Simulation summary

PbSSnTe (No. 160) was studied in PBEsol, where its lowest optical phonon at the zone centre (negative if imaginary) equals 35.36 cm⁻¹.